| Formula | System | Theory | Remark | Result |
|---|---|---|---|---|
| MoCl₅ adsorbed on the hydroxylated (0001) surface of wurtzite ZnO with 5.6 bridging OH per nm² | molecular adsorbate, areal density 0.92 nm⁻² | r2SCAN+rVV10 | partly dissociated, with a bond stretched by over 18%; the slab has an unscreened polarization field; at best metastable, as a reacted form is lower in r2SCAN+rVV10; a bond of the surface opens | net Bader charge of the adsorbate -0.58 e; adsorption-induced change in vacuum level, ΔE_vac 2.59 eV; absolute Hirshfeld spin moment of the adsorbate 1.04 μ_B |
| atomic nitrogen adsorbed on iridium (111) with CO preadsorbed at 7.8 per nm² | supercell area of 1.03 nm² | rev-vdW-DF2 | - | net Bader charge of the adsorbate -0.74 e; work function change upon adsorption, ΔΦ -0.01 eV; highest harmonic wavenumber of the adsorbate 553 cm-1 |
| atomic Al adsorbed on Al/Ir-terminated IrAl(110) precovered with 3.9 Al per nm² | supercell area of 1.02 nm² | rev-vdW-DF2 | - | net Bader charge of the adsorbate 0.89 e; work function change upon adsorption, ΔΦ 0.18 eV; highest harmonic wavenumber of the adsorbate 243 cm-1 |
| hexafluorobutadiene adsorbed on bare GaN(10-10) | molecular adsorbate, areal density 1.01 nm⁻² | r2SCAN+rVV10 | - | net Bader charge of the adsorbate -0.36 e; adsorption-induced change in vacuum level, ΔE_vac 1.17 eV |
| SiH₃SiH₂ adsorbate on the Si termination of NiSi₂(111) with an existing CO adlayer (7.8 CO nm⁻²) | supercell area of 1.15 nm² | rev-vdW-DF2 | an adsorbed state may be short-lived; the layer has a lower arrangement that the search missed; the layer is metastable | net Bader charge of the adsorbate 0.16 e; work function change upon adsorption, ΔΦ -0.22 eV; highest harmonic wavenumber of the adsorbate 2183 cm-1 |
| RuH2(PF3)4 adsorbed on Ru(0001) precovered with 5.7 NH per nm² | 1.59 nm² cell | rev-vdW-DF2 | an adsorbed state may be short-lived; only a state on top of the layer, and a chemisorbed one may have been missed; it may split as it lands | net Bader charge of the adsorbate -0.11 e; work function change upon adsorption, ΔΦ 0.16 eV; highest harmonic wavenumber of the adsorbate 1904 cm-1 |
| AlH(CH₃) on Al/Ni-terminated NiAl(110) in the presence of preadsorbed CH₃ (7.5 × 10¹⁴ cm⁻²) | supercell area of 0.94 nm² | rev-vdW-DF2 | the layer rearranges into a lower form than its reference | net Bader charge of the adsorbate 0.63 e; work function change upon adsorption, ΔΦ -0.03 eV; highest harmonic wavenumber of the adsorbate 3026 cm-1 |
| CoCl adsorbed on Co/Si-terminated CoSi(100) precovered with 15.4 H per nm² | 1.17 nm² cell | rev-vdW-DF2 | the program warned about an electronic state | net Bader charge of the adsorbate -0.34 e; work function change upon adsorption, ΔΦ 0.80 eV; highest harmonic wavenumber of the adsorbate 379 cm-1 |
| adsorbed AlI₃ on Al-terminated Al₃Ta(110) carrying 5.7 pre-adsorbed I per nm² | supercell area of 1.4 nm² | rev-vdW-DF2 | the layer rearranges into a higher form than its reference, and a lower one may exist; an adsorbed state may be short-lived | net Bader charge of the adsorbate -0.64 e; work function change upon adsorption, ΔΦ 0.09 eV; highest harmonic wavenumber of the adsorbate 287 cm-1 |
| OH adsorbed on the (111) face of rhodium already covered with 1.9 cyclopentadienyl ligands per square nanometer | supercell area of 1.57 nm² | rev-vdW-DF2 | - | net Bader charge of the adsorbate -0.48 e; work function change upon adsorption, ΔΦ 0.00 eV; highest harmonic wavenumber of the adsorbate 3529 cm-1 |
| SiH3CH3 adsorbed on Si-terminated PtSi(011) (axes b < a < c) precovered with 4.4 PF3 per nm² | supercell area of 1.58 nm² | rev-vdW-DF2 | the layer rearranges into a lower form than its reference; the search may have missed a lower arrangement of the layer | net Bader charge of the adsorbate 0.04 e; work function change upon adsorption, ΔΦ -0.16 eV; highest harmonic wavenumber of the adsorbate 3035 cm-1 |
| CH₄/C54-TiSi₂(111) (Si termination, CH₃ precoverage 10.3 nm⁻²) | supercell area of 1.36 nm² | rev-vdW-DF2 | the surface itself rearranges; the layer rearranges into a lower form than its reference; the layer has a lower arrangement that the search missed; may include a further rebuilding of the surface | net Bader charge of the adsorbate -0.01 e; work function change upon adsorption, ΔΦ -0.02 eV; highest harmonic wavenumber of the adsorbate 3059 cm-1 |
| SiHBr₂/MoSi₂(110) (tetragonal phase, Mo/Si-terminated) | - | rev-vdW-DF2 | some starts fell apart, so it may be short-lived | net Bader charge of the adsorbate -0.56 e; Δφ on adsorption at 1.25 nm² per adsorbate 0.25 eV; highest harmonic wavenumber of the adsorbate 2058 cm-1 |
| Al(C2H5)3 adsorbed on Al-terminated θ-CuAl2(001) precovered with 2.2 Me-amd per nm² | 1.83 nm² cell, Me-amd: N,N'-dimethylacetamidinate | rev-vdW-DF2 | the surface itself rearranges; the layer has a lower arrangement that the search missed | net Bader charge of the adsorbate -0.28 e; work function change upon adsorption, ΔΦ 0.45 eV; highest harmonic wavenumber of the adsorbate 2963 cm-1 |
| O adatom on the Mo(321) surface with an initial O areal density of 10.8 nm⁻² | supercell area of 1.67 nm² | rev-vdW-DF2 | - | net Bader charge of the adsorbate -1.04 e; work function change upon adsorption, ΔΦ -0.10 eV; highest harmonic wavenumber of the adsorbate 545 cm-1 |
| Ni(CO)3 adsorbed on Al-terminated Ni2Al3(10-11) | - | rev-vdW-DF2 | a bond is so stretched that an adsorbate may be little more than its pieces; some starts fell apart, so it may be short-lived | net Bader charge of the adsorbate -3.63 e; Δφ on adsorption at 1.21 nm² per adsorbate 0.49 eV; highest harmonic wavenumber of the adsorbate 1991 cm-1 |
| SiH* on Pt(111) | - | rev-vdW-DF2 | - | net Bader charge of the adsorbate 1.43 e; Δφ on adsorption at 1.29 nm² per adsorbate -0.32 eV; highest harmonic wavenumber of the adsorbate 2134 cm-1 |
| aniline adsorbed on α-quartz SiO2(10-10) with 7.6 vicinal silanols per nm² | molecular adsorbate, areal density 0.76 nm⁻² | r2SCAN+rVV10 | - | net Bader charge of the adsorbate 0.10 e; adsorption-induced change in vacuum level, ΔE_vac -0.58 eV |